| formula | space group | theory | result | experiment |
|---|---|---|---|---|
| orthorhombic LiLa2O3 | Immm, No. 71 | r2SCAN | mass density 6.40 g/cc; decomposition energy (negative if stable) 20 meV atom⁻¹; cohesive energy 6.04 eV per atom; DOS at E_F 0.21 per eV per atom | - |
| cubic TiFeRhAl | F-43m, No. 216 | r2SCAN | mass density 7.46 g/cc; decomposition energy (negative if stable) -17 meV atom⁻¹; cohesive energy 5.32 eV per atom | - |
| hexagonal Ti2TaO3 | P-6, No. 174 | r2SCAN | mass density 8.28 g/cc; decomposition energy (negative if stable) 257 meV atom⁻¹; cohesive energy 6.69 eV per atom; DOS at E_F 0.39 per eV per atom | - |
| HgBe4TeSe3 | P3m1 | r2SCAN | mass density 5.48 g/cc; decomposition energy (negative if stable) 79 meV atom⁻¹; cohesive energy 3.48 eV per atom | - |
| rhombohedral Li2BiSbSe2S2 | R-3m, No. 166 | r2SCAN+rVV10 | mass density 5.34 g/cc; decomposition energy (negative if stable) 24 meV atom⁻¹; cohesive energy 3.29 eV per atom | - |
| rhombohedral Pb10Hf3Sn7O30 | R3, No. 146 | r2SCAN+rVV10 | mass density 7.93 g/cc; decomposition energy (negative if stable) 62 meV atom⁻¹; cohesive energy 5.19 eV per atom | - |
| SrAgHfTaO6 | P21 | r2SCAN | mass density 8.40 g/cc; decomposition energy (negative if stable) 19 meV atom⁻¹; cohesive energy 6.58 eV per atom | - |
| tetragonal AgCd4O4 | I4/m, No. 87 | PBEsol | mass density 7.99 g/cc; decomposition energy (negative if stable) 205 meV atom⁻¹; DOS at E_F 0.26 per eV per atom | - |
| stannite-type Cu2ZnGeSe4 | - | r2SCAN | mass density 5.54 g/cc; decomposition energy (negative if stable) 8 meV atom⁻¹; cohesive energy 3.34 eV per atom | density 5.52 g/cm³ (stannite, X-ray) |
| tetragonal Sr2HfTa3O7 | I4mm, No. 107 | r2SCAN | mass density 9.22 g/cc; decomposition energy (negative if stable) 178 meV atom⁻¹; cohesive energy 6.94 eV per atom; DOS at E_F 0.15 per eV per atom | - |
| hexagonal Zr3TiSbTe3 | P-6m2, No. 187 | r2SCAN | mass density 7.21 g/cc; decomposition energy (negative if stable) 81 meV atom⁻¹; cohesive energy 4.76 eV per atom; DOS at E_F 0.47 per eV per atom | - |
| monoclinic Co3ScO6 | C2/m, No. 12 | r2SCAN | mass density 5.33 g/cc; decomposition energy (negative if stable) 37 meV atom⁻¹; cohesive energy 5.45 eV per atom | - |
| hexagonal Cu7Ge2 | P-62m, No. 189 | PBEsol | mass density 8.81 g/cc; decomposition energy (negative if stable) 69 meV atom⁻¹; DOS at E_F 0.26 per eV per atom | - |
| orthorhombic MgAl2S4 | Cmcm, No. 63 | r2SCAN | mass density 2.14 g/cc; decomposition energy (negative if stable) 38 meV atom⁻¹; cohesive energy 4.32 eV per atom | - |
| orthorhombic AgAlSe2 | P212121, No. 19 | r2SCAN+rVV10 | mass density 4.98 g/cc; decomposition energy (negative if stable) 21 meV atom⁻¹; cohesive energy 3.77 eV per atom | AgAlSe2 (chalcopyrite, I-42d): density 5.07 g/cm³ (X-ray) |
| GeSe | R-3m | r2SCAN+rVV10 | mass density 5.28 g/cc; decomposition energy (negative if stable) -17 meV atom⁻¹; cohesive energy 3.62 eV per atom | GeSe (Pnma): density 5.6 g/cm³, cohesive energy 642 kJ/mol, or 3.33 eV per atom (heats of formation) |